Calculated properties

| compound | symmetry | method | result |
|---|---|---|---|
| LuPbTlF₆ | P6̄ | HSE06 hybrid DFT | formation energy -3.03 eV/atom |
| FeTiSi | Pnma | r2SCAN meta-GGA | calculated band gap 0.00 eV |
| FeKTe₂ | C2/c | HSE06 hybrid DFT | calculated least direct gap 1.51 eV |
| SrMgVN3 | Cc | r2SCAN meta-GGA | density 3.96 g/cm³; energy above competing phases 36 meV/atom; cohesive energy 4.98 eV/atom |